First-principles data

Compound, Symmetry, Method, Calculated E_gap [eV]
Zn3CdSSe2Te, "Cm, no. 8", HSE06, 1.77
HfZrRh2P2, "R3m, no. 160", rMGGAC, 1.46